DFT results

[DD-PBE0 on HSE06 geometries] α-quartz silicon dioxide (#154), silicon vacancy defect paired with a zirconium dopant on a silicon site, charge -1, spin 1/2, about C1 symmetry, nucleus: Si with 4 O at 1.61 Å, 3.26 Å from the atom with the most spin (remark: the isotropic part lacks core polarization): ²⁹Si Fermi contact term = 0.28 MHz, anisotropic part b of the silicon-29 hyperfine interaction (where A∥ = a + 2b) = -0.35 MHz
[RPBE-D3//r²SCAN+rVV10] InMe3 adsorbed on amorphous Al2O3 with 7.2 F per nm², coverage 0.90 per nm², intact (remark: not checked against measurements; one small patch, and a learned potential made the glass; the surface is metastable, as it has a lower form; at best metastable, as a reacted form is lower in r2SCAN+rVV10; a bond of the surface opens): adsorption energy (negative if bound) = -0.76 eV
[LAK] orthorhombic LaPt (#63), r²SCAN geometry, a < c < b setting: average Fermi velocity = 6.37 ×10⁵ m/s
[r2SCAN meta-GGA] interstitial oxygen in amorphous InGaZnO4, at a site where it rests at charge 0 as a peroxide ion, with O bonded to Ga at 1.85 Å, In at 2.28 Å, In at 2.29 Å, and O bonded to Zn at 1.96 Å, In at 2.22 Å (remark: a learned potential made the glass; not checked against measurements, and a related check on crystals missed; a single hole may be bound too weakly; one site in one model): (-/0) CTL below the CBM = 0.73 eV, (2-/-) CTL below the CBM = 0.96 eV, (-/0) CTL above the VBM = 0.66 eV, (2-/-) CTL above the VBM = 0.42 eV
[harmonic transition-state theory on r²SCAN+rVV10//rev-vdW-DF2] the reaction CH3CH2CH3* → CH3CH2CH2* + H* on Si-terminated IrSi(011) (axes b < a < c) (remark: the same calculation in rev-vdW-DF2 missed its lab check on barriers): log10 k_fwd (s⁻¹) at 200 °C = 3.1, log10 k_fwd (s⁻¹) at 300 °C = 4.6, log10 k_fwd (s⁻¹) at 400 °C = 5.6, common logarithm of the rate constant of the back reaction in s⁻¹ per site, at 300 °C and unit coverages = -0.6, log10 of the reaction probability per gas-surface collision at 300 °C = -7.2
[HSE06 on r²SCAN+rVV10 geometries] antiparallel bilayer PtSe2 with AbC AcB stacking, layers pressed together at 8 GPa, registry given from bottom to top, anions as capital letters (remark: not checked against measurements): calculated electronic band gap = 0.77 eV
[HSE06 on r²SCAN geometries] non-crystalline Ga-Zn oxide of metal composition Ga:Zn = 2:1, H atom (neighbours Ga at 1.54 Å (which has 3 O); nearest O at 2.74 and 2.80 Å) at an O vacancy holding one H (charge 0; as H on metal; the missing O was bonded to 2 Ga and 1 Zn; nearest metals Ga at 1.8 Å, Ga at 2.1 Å, Zn at 2.4 Å, Ga at 3.6 Å and Ga at 3.6 Å) (remark: a learned potential made the glass; it may ionize in a larger cell; this form is never the stable one in HSE06): l = 0 component of the spin population in the atom's PAW augmentation sphere = 0.010 electrons
[RPBE//rev-vdW-DF2] step in which adsorbed MoO2(CH3)Br and adsorbed H react to give adsorbed MoO2Br and adsorbed CH4 on Mo(111): reaction barrier referenced to the separately adsorbed reactants = 0.72 eV